Calculated properties

r²SCAN+rVV10 predicts that tetragonal AgAc₆S₅ (space group P4/mmm, #123) has a volumetric mass density of 7.72 g cm⁻³, a cohesive energy per atom of 5.41 eV atom⁻¹ and a DOS(EF) of 0.444 per eV per atom.

r²SCAN+rVV10 with independent particles and G0W0's gap predicts that monoclinic Ga₅O₆N (space group C2/m, #12) (gap: G0W0, wavelength: 589, thickness: 500) has a polarization anisotropy of the absorption onset of 0.41 eV, an optical absorption coefficient α at 589 nm of 0.00 per μm, a photovoltaic efficiency limit for an absorber thickness of 500 nm of 0.0 %, an independent-particle electronic dielectric constant of 3.55 and a Vd of 45.1.

DFT-r2SCAN gives the (01-12) surface of Li7AgCo8C32O32 (space group R3m) (no spin) a surface energy γ of 0.16 J m-2.

DFT-r2SCAN predicts that tetragonal Nb₂Si₃Te (space group P4mm, #99) has a ΔHf of -0.46 eV atom⁻¹.

r²SCAN+U predicts that monoclinic WAlO₄ (space group P2₁/c, #14) has a compression modulus of 246 GPa.

DFT-r2SCAN gives tetragonal InNi₂Sc₂ (space group P4/mbm, #127) a mean atomic volume of 16.9 Å³/atom.

r²SCANh gives monoclinic Zn₁₄CuTlS₁₆ (space group Cm, #8) a mean atomic volume of 19.9 Å³/atom.

DFT-r2SCAN predicts that rhombohedral Mg₂₃Y₃Nd₃ (space group R3m, #160) (remark: 4f moments left out) has a magnetization M of 0.00 μB/atom.

r²SCAN+rVV10 predicts that hexagonal ordered AlSb₀.₂₅As₀.₇₅ (space group P6₃mc, #186) has a rigidity modulus of 40 GPa and a modulus of elasticity in tension of 100 GPa.

r²SCAN+rVV10 predicts that an Oᵢ center in triclinic Nb₂Sr₅O₁₀ (space group P1, #1) has an interstitial oxygen binding energy of -0.09 eV, a partial atomic volume of a single added O atom of 14.9 Å³ and a change in total magnetic moment of the cell on adding one O atom of 0.00 μ_B.

DFT-r2SCAN predicts that a (110) slab of orthorhombic Mg₂LaSrO₃F₃ (space group Pmc2₁, #26) has a surface energy γ of 1.06 J m-2.

DFT-r2SCAN gives tetragonal B₂CS (space group I-42d, #122) a magnetization M of 0.00 μB/atom.

DFT-r2SCAN predicts that monoclinic GeB₄O₇ (space group P2/c, #13) has a mean atomic volume of 12.3 Å³/atom.

DFT-r2SCAN predicts that β-thallium tellurite has a ΔHf of -1.00 eV atom⁻¹.

DFT-r2SCAN predicts that rhombohedral AlCu₅PdAs₂ (space group R3m, #160) has a rigidity modulus of 15 GPa and a modulus of elasticity in tension of 42 GPa.

DFT-r2SCAN gives triclinic Sn₅O₆ (space group P-1, #2) a computed Eg of 1.89 eV.

DFT-r2SCAN gives a (11-22) slab of trigonal Ru₂CaO₆ (space group P-31m, #162) a surface energy γ of 1.02 J m-2.

r²SCAN+rVV10 gives the (310) surface of Th5Ag2Sb (space group I4/mcm) a work function φ of 3.39 eV.

RPBE predicts that a (112) slab of tetragonal AlPt₂Li (space group I4/mmm, #139) has an Ead of O using RPBE of 0.13 eV, a RPBE Ead(CO) of -1.32 eV and an O adsorption energy minus CO adsorption energy (RPBE) of 1.44 eV.

DFT-r2SCAN predicts that rhombohedral PbMgB₂O₆ (space group R-3, #148) has a ΔHf of -2.25 eV atom⁻¹.

DFT (LDA) gives monoclinic BaRb₂SiO₄ (space group C2/m, #12) a volumetric mass density of 4.64 g cm⁻³.

vdW-DF-cx predicts that trigonal ZrTe₂ (zirconium ditelluride) (space group P-3m1, #164) has a computed Eg of 0.00 eV.

the Bethe-Salpeter equation (on r²SCAN's bands) predicts that monoclinic Na₂Sr₄O₁₀ (space group P2₁/c, #14) (gap: G0W0) has a BSE binding energy of the lowest singlet exciton of 2.327 eV, an E(first non-dark singlet) − E(S1) of 31 meV and an E(S1) − E(T1) of 1043.9 meV.

DFT-r2SCAN predicts that a (110) slab of orthorhombic ordered Ge₀.₅Si₀.₅B₃ (space group Imma, #74) has a surface energy γ of 2.19 J m-2.

DFT-r2SCAN predicts that a (1-11) slab of triclinic WTa₃₅N₁₈ (space group P1, #1) has a surface energy γ of 2.80 J m-2.

r²SCAN+rVV10 gives rhombohedral AuPt₃Sb₈ (space group R-3, #148) a volumetric mass density of 10.46 g cm⁻³, a formation energy ΔEcp relative to the most competing phases of 10 meV atom⁻¹, a cohesive energy per atom of 4.11 eV atom⁻¹ and a DOS(EF) of 0.30 per eV per atom.

DFT-r2SCAN gives orthorhombic ZrAgRbS₃ (space group Cmcm, #63) (elements: metals) a lowest E_f (antisite pair) of 0.71 eV.

DFT-PBEsol gives triclinic Mo₆AlS₈ (space group P1, #1) a compression modulus of 91 GPa.

DFT-r2SCAN predicts that a (111) slab of cubic ordered Ta₁.₅Nb₀.₅Ni (space group Fd-3m, #227) (no spin) has a surface energy γ of 2.48 J m-2.

r²SCAN+U gives orthorhombic CoBa₂SbO₆ (space group Amm2, #38) a compression modulus of 119 GPa.

DFT-r2SCAN predicts that orthorhombic Bi₆PdRh (space group Pmmn, #59) has a ΔHf of -0.15 eV atom⁻¹.

DFT-r2SCAN gives triclinic Al₂Zn₃MgAgLiO₈ (space group P1, #1) a mean atomic volume of 11.7 Å³/atom.